DFT results

GaTa(PO4)2(SO4) in Cc / DFT-r2SCAN / average volume of gallium atoms by Bader partitioning 6.5 Å³ / average volume of tantalum atoms by Bader partitioning 9.0 Å³ / average volume of phosphorus atoms by Bader partitioning 2.8 Å³ / average volume of sulfur atoms by Bader partitioning 3.4 Å³ / average volume of oxygen atoms by Bader partitioning 15.9 Å³
rubidium tetraselenotungstate in Pnma / r²SCAN+rVV10 / average volume of rubidium atoms by Bader partitioning 28.4 Å³ / average volume of tungsten atoms by Bader partitioning 17.3 Å³ / average volume of selenium atoms by Bader partitioning 39.2 Å³
BaZn4 in I4/mmm / DFT-r2SCAN / average volume of barium atoms by Bader partitioning 27.1 Å³ / average volume of zinc atoms by Bader partitioning 20.8 Å³
Ce2Rh2Ga in C2/c / DFT-r2SCAN / average volume of cerium atoms by Bader partitioning 20.9 Å³ / average volume of rhodium atoms by Bader partitioning 21.9 Å³ / average volume of gallium atoms by Bader partitioning 19.1 Å³
Sc4Te4Se in C2/m / r²SCAN+rVV10 / average volume of scandium atoms by Bader partitioning 11.9 Å³ / average volume of tellurium atoms by Bader partitioning 39.0 Å³ / average volume of selenium atoms by Bader partitioning 30.6 Å³
Rb3Na2CuF9 in P-3m1 / DFT-r2SCAN / average volume of rubidium atoms by Bader partitioning 23.8 Å³ / average volume of sodium atoms by Bader partitioning 7.5 Å³ / average volume of copper atoms by Bader partitioning 6.8 Å³ / average volume of fluorine atoms by Bader partitioning 14.9 Å³
LaYAuSi3 in Fmmm / DFT-r2SCAN / average volume of lanthanum atoms by Bader partitioning 21.6 Å³ / average volume of yttrium atoms by Bader partitioning 16.6 Å³ / average volume of gold atoms by Bader partitioning 26.9 Å³ / average volume of silicon atoms by Bader partitioning 20.7 Å³
Y2Ni2Ag3 in Cmmm / DFT-r2SCAN / average volume of yttrium atoms by Bader partitioning 15.2 Å³ / average volume of nickel atoms by Bader partitioning 18.1 Å³ / average volume of silver atoms by Bader partitioning 21.8 Å³
AgZn4Al7 in P-3m1 / DFT-r2SCAN / average volume of silver atoms by Bader partitioning 18.9 Å³ / average volume of zinc atoms by Bader partitioning 16.9 Å³ / average volume of aluminum atoms by Bader partitioning 14.4 Å³
YbPd(CO3)2 in P-1 / DFT-r2SCAN / average volume of ytterbium atoms by Bader partitioning 13.4 Å³ / average volume of palladium atoms by Bader partitioning 18.8 Å³ / average volume of carbon atoms by Bader partitioning 3.1 Å³ / average volume of oxygen atoms by Bader partitioning 13.7 Å³
MgHfN2 in Pnma / DFT-r2SCAN / average volume of magnesium atoms by Bader partitioning 5.0 Å³ / average volume of hafnium atoms by Bader partitioning 11.6 Å³ / average volume of nitrogen atoms by Bader partitioning 17.7 Å³
C8H12N6O6 in P2_1/c / r²SCAN+rVV10 / average volume of carbon atoms by Bader partitioning 6.2 Å³ / average volume of hydrogen atoms by Bader partitioning 2.6 Å³ / average volume of oxygen atoms by Bader partitioning 16.7 Å³ / average volume of nitrogen atoms by Bader partitioning 16.6 Å³
La2FeSn2 in C2/m / DFT-r2SCAN / average volume of lanthanum atoms by Bader partitioning 26.1 Å³ / average volume of iron atoms by Bader partitioning 19.3 Å³ / average volume of tin atoms by Bader partitioning 33.7 Å³
MgPd4Ga2 in Cc / DFT-r2SCAN / average volume of magnesium atoms by Bader partitioning 5.6 Å³ / average volume of palladium atoms by Bader partitioning 19.1 Å³ / average volume of gallium atoms by Bader partitioning 12.5 Å³
HfMn3P2 in C2/m / DFT-r2SCAN / average volume of hafnium atoms by Bader partitioning 13.7 Å³ / average volume of manganese atoms by Bader partitioning 10.9 Å³ / average volume of phosphorus atoms by Bader partitioning 16.9 Å³
Na2SrHgBr6 in R3 / r²SCAN+rVV10 / average volume of sodium atoms by Bader partitioning 9.5 Å³ / average volume of strontium atoms by Bader partitioning 19.7 Å³ / average volume of mercury atoms by Bader partitioning 21.6 Å³ / average volume of bromine atoms by Bader partitioning 40.8 Å³
NbWZn4 in F-43m / DFT-r2SCAN / average volume of niobium atoms by Bader partitioning 15.1 Å³ / average volume of tungsten atoms by Bader partitioning 19.3 Å³ / average volume of zinc atoms by Bader partitioning 12.6 Å³
Sc2PdSe in Cmcm / DFT-r2SCAN / average volume of scandium atoms by Bader partitioning 11.4 Å³ / average volume of palladium atoms by Bader partitioning 27.5 Å³ / average volume of selenium atoms by Bader partitioning 28.4 Å³
CsAg2P2Se6 in P-1 / r²SCAN+rVV10 / average volume of cesium atoms by Bader partitioning 38.1 Å³ / average volume of silver atoms by Bader partitioning 20.0 Å³ / average volume of phosphorus atoms by Bader partitioning 14.8 Å³ / average volume of selenium atoms by Bader partitioning 33.2 Å³
Y4RuZn3 in P4/mmm / DFT-r2SCAN / average volume of yttrium atoms by Bader partitioning 16.7 Å³ / average volume of ruthenium atoms by Bader partitioning 28.0 Å³ / average volume of zinc atoms by Bader partitioning 26.7 Å³
MgZr2Cu3 in P-3m1 / DFT-r2SCAN / average volume of magnesium atoms by Bader partitioning 5.8 Å³ / average volume of zirconium atoms by Bader partitioning 15.6 Å³ / average volume of copper atoms by Bader partitioning 20.7 Å³
ZrNiPt in Cmcm / DFT-r2SCAN / average volume of zirconium atoms by Bader partitioning 13.1 Å³ / average volume of nickel atoms by Bader partitioning 13.9 Å³ / average volume of platinum atoms by Bader partitioning 20.1 Å³
YNiRu2Ga4 in R-3m / DFT-r2SCAN / average volume of yttrium atoms by Bader partitioning 16.2 Å³ / average volume of nickel atoms by Bader partitioning 11.7 Å³ / average volume of ruthenium atoms by Bader partitioning 19.7 Å³ / average volume of gallium atoms by Bader partitioning 14.9 Å³
C22H18N2O4 in P-1 / r²SCAN+rVV10 / average volume of carbon atoms by Bader partitioning 9.9 Å³ / average volume of hydrogen atoms by Bader partitioning 5.7 Å³ / average volume of oxygen atoms by Bader partitioning 17.9 Å³ / average volume of nitrogen atoms by Bader partitioning 14.3 Å³